DFT results

Al5Mn2Zr (I4/mmm) | r2SCAN meta-GGA | average interband ε₂ between 800 and 2500 nm: 33
Al2PdNb (P4/mmm) | r2SCAN meta-GGA | average interband ε₂ between 800 and 2500 nm: 32
Ca2Ru2SnSi (P4mm) | r2SCAN meta-GGA | average interband ε₂ between 800 and 2500 nm: 21
RhNiLaP2 (P4/nmm) | r2SCAN meta-GGA | average interband ε₂ between 800 and 2500 nm: 31